Computed values

Crystal & System & Method & Remark & Result \\
\hline
α-cristobalite SiO$_2$(101) with 4.9 single Si-OH groups per nm² & reaction O-SiH(NMe2)2* + H2O + H2O → O-SiH(NMe2)(OH)* + HNMe2 + H2O (co-reactant's ligand exchange; following O-H* + SiH(NMe2)3 → O-SiH(NMe2)2* + HNMe2; the grafted Si is bonded to one O of the surface), surface supercell of 1.63 nm² & transition-state theory on ωB97M-V//r2SCAN+rVV10 & r2SCAN+rVV10 missed its lab check on barriers; the products lie above the transition state & log₁₀ of the first-order rate constant for reaction from the adsorbed state, in s⁻¹, at 100 °C -3.5; log₁₀ of the first-order rate constant for reaction from the adsorbed state, in s⁻¹, at 200 °C -0.5; log₁₀ of the first-order rate constant for reaction from the adsorbed state, in s⁻¹, at 300 °C 1.4; log₁₀ of the first-order rate constant for reaction from the adsorbed state, in s⁻¹, at 400 °C 2.7 \\
otherwise clean Si$_{0.5}$Ge$_{0.5}$(001)-2×1 with its in-plane lattice constant fixed to that of Si (strain −2.0%) & reaction SiCl2* → SiCl* + Cl* (decomposition of an adsorbed fragment; the group's Cl moves to a surface Ge atom that is bonded to its site) bridging neighbouring atoms of two dimers in one row (Si and Si), surface supercell of 2.36 nm² & transition-state theory on rev-vdW-DF2//r2SCAN+rVV10 & r2SCAN+rVV10 missed its lab check on barriers; one random arrangement of the alloy; the reference surface relaxed to a lower form & log10 of the rate constant in s⁻¹ at 400 °C 7.8; log10 of the rate constant in s⁻¹ at 600 °C 8.9; log10 of the rate constant in s⁻¹ at 800 °C 9.6; log10 of the rate constant in s⁻¹ at 1000 °C 10.1 \\
clean Si(001)-(2×1) apart from the reaction site & reaction F* + H* → HF(g) (recombinative desorption) at neighbouring atoms of two dimers in one row (Si-F and Si-H), surface supercell of 2.36 nm² & transition-state theory on RPBE//r2SCAN+rVV10 & r2SCAN+rVV10 missed its lab check on barriers; the products lie above the transition state & log10 of the rate constant in s⁻¹ at 400 °C -5.5; log10 of the rate constant in s⁻¹ at 600 °C -1.2; log10 of the rate constant in s⁻¹ at 800 °C 1.5; log10 of the rate constant in s⁻¹ at 1000 °C 3.3 \\